{"compound": "AlNdSrGeO₆ (001)", "space_group": "P2₁/m", "method": "r2SCAN meta-GGA", "surface formation energy [J/m2]": 1.35}
{"compound": "Pd₇Hf (331)", "space_group": "Fm-3m", "method": "r2SCAN meta-GGA", "surface formation energy [J/m2]": 1.80}
{"compound": "Fe2Al", "space_group": "P-3m1", "system": "(01-11) surface", "method": "r2SCAN meta-GGA", "surface formation energy [J/m2]": 2.08}
{"compound": "GaY₅Te₅ (20-1)", "space_group": "C2/m", "method": "r2SCAN+rVV10", "surface formation energy [J/m2]": 0.67}
{"compound": "Ga₂La₅Si₂O₄Cl₂", "space_group": "P-4m2", "method": "r2SCAN+rVV10", "incompressibility [GPa]": 77}
{"compound": "Ni₅TaTe₂", "space_group": "I4/mmm", "method": "r2SCAN meta-GGA", "incompressibility [GPa]": 38}
{"compound": "TlInS2", "space_group": "P212121", "method": "r2SCAN+rVV10", "net magnetic moment μ [μ_B/atom]": 0.00}
{"compound": "Zn₄Pt₄NiMg (001)", "space_group": "P-1", "system": "slab: large", "method": "RPBE", "H adsorption energy (RPBE) [eV]": -0.43, "S adsorption energy (RPBE) [eV]": -0.98, "RPBE adsorption energy of H relative to that of S [eV]": 0.55}
{"compound": "β-niobium oxide phosphate", "space_group": "Pnma", "method": "HSE06 hybrid DFT", "theoretical band gap [eV]": 3.76}
{"compound": "BeGa2Al2O7", "space_group": "P21", "method": "r2SCAN meta-GGA", "formation energy [eV/atom]": -2.66}
{"compound": "Co2IrGe3As3", "space_group": "Pc", "method": "r2SCAN meta-GGA", "remark": "the magnetic order is undecided", "net magnetic moment μ [μ_B/atom]": 0.00}
{"compound": "AlBe₄Co (311)", "space_group": "F-43m", "system": "non-spin-polarized", "method": "r2SCAN meta-GGA", "remark": "may be polar", "surface formation energy [J/m2]": 2.74}
{"compound": "FeScGe", "space_group": "P-62m", "method": "r2SCAN meta-GGA", "volume [Å3/atom]": 16.4}
{"compound": "Ni₅Sc₃B₂", "space_group": "P4/mbm", "method": "r2SCAN meta-GGA", "calculated density [g cm⁻³]": 6.08, "energy above the convex hull of competing phases [meV atom⁻¹]": 82, "cohesive energy of the solid [eV/atom]": 5.29, "density of states at the Fermi level [per eV per atom]": 0.66}
{"compound": "Pa₃CeC₄", "space_group": "P4/mmm", "method": "r2SCAN+rVV10", "calculated density [g cm⁻³]": 11.05, "energy above the convex hull of competing phases [meV atom⁻¹]": 31, "cohesive energy of the solid [eV/atom]": 7.45, "density of states at the Fermi level [per eV per atom]": 1.03}
{"compound": "TaInBe₂N₄ (110)", "space_group": "I-42m", "method": "r2SCAN+rVV10", "surface formation energy [J/m2]": 1.47}
{"compound": "Ti₂ScN₃ (001)", "space_group": "Immm", "system": "slab: large", "method": "r2SCAN meta-GGA", "ΔE_H* (r2SCAN) [eV]": 0.22}
{"compound": "nickel orthotitanate", "space_group": "Fd-3m", "method": "r2SCAN+U+rVV10", "formation energy [eV/atom]": -2.11}
{"compound": "D03 Fe₃Ge", "method": "r2SCAN meta-GGA", "formation energy [eV/atom]": -0.01}
{"compound": "Ta₁₀C₉", "space_group": "C2/m", "method": "r2SCAN meta-GGA", "incompressibility [GPa]": 318}
{"compound": "Y7Sc4VN12", "space_group": "Cm", "method": "r2SCANh", "net magnetic moment μ [μ_B/atom]": 0.00}
{"compound": "HgHfSc₃B₇ (0001)", "space_group": "P-3", "method": "r2SCAN meta-GGA", "surface formation energy [J/m2]": 0.72}
{"compound": "CuPr₁₈Cs₁₇S₃₆", "space_group": "Amm2", "method": "HSEsol", "remark": "4f levels left out", "theoretical band gap [eV]": 2.98}
{"compound": "strontium dioxide", "space_group": "Pa-3", "method": "HSE06 hybrid DFT", "theoretical band gap [eV]": 5.18}